DFT results

HSEsol run on orthorhombic HgBa2Sb2 (Cmc21, orthorhombic), (100) face, thickness t = 4.9 Å finished: electron affinity = 1.47 eV
optPBE-vdW run on Cd4ZnSeTe4 (I-4m2), (100) surface, 4.5 Å film finished: electron affinity = 3.84 eV
r²SCAN+rVV10 run on SnGeSb4Te8 (C2/m), sheet, 1 layer finished: electron affinity = 4.19 eV
HISS run on LuFrS2, (11-20) film, ~8 Å thick, indexed on the ordered crystal's axes, outermost Fr replaced by Rb finished: electron affinity = 1.69 eV
r²SCAN run on orthorhombic In3NP2 (Imm2, orthorhombic), (100) face, thickness t = 7.9 Å finished: electron affinity = 4.22 eV
r²SCAN run on Ga2In2Se3Te, neutral V_Se (site 2 of 3) in a sheet, 32-site supercell (remark: doubtful) finished: electron affinity = 4.50 eV
r²SCAN+D3(BJ) run on Ca5As4P4 (C2/m), (010) surface, 18.1 Å film finished: electron affinity = 2.38 eV
HSE run on monoclinic IrCs3F6 (C2/m, monoclinic), (010) face, thickness t = 12.8 Å finished: electron affinity = 1.24 eV
MS0 run on perovskite cadmium metastannate, (100) face, thickness t = 11.2 Å finished: electron affinity = 5.10 eV
mTASK run on rhombohedral Al5PAsSb3 (R3m, rhombohedral), (11-20) face, thickness t = 4.2 Å finished: electron affinity = 2.93 eV
r²SCAN run on trigonal TiWSiC3 (P3m1, trigonal), (11-20) face, thickness t = 4.7 Å finished: electron affinity = 4.30 eV
r²SCAN+D3(BJ) run on BeZnS2 (Pna21), (100) surface, 15.5 Å film finished: electron affinity = 2.69 eV
HSE run on monoclinic Al3In2As5 (Cm, monoclinic), (010) face, thickness t = 6.2 Å finished: electron affinity = 4.64 eV
HSEsol run on monoclinic K4CsH5 (C2/m, monoclinic), (110) face, thickness t = 11.5 Å finished: electron affinity = 0.80 eV
rev-vdW-DF2 run on Bi2Sb2S3Se3 (Pmc21), sheet, 1 layer (remark: doubtful) finished: electron affinity = 4.81 eV
r²SCAN run on TiTl2LiCl6, (10-10) film, ~12 Å thick, indexed on the ordered crystal's axes, outermost Cl replaced by F finished: electron affinity = 3.57 eV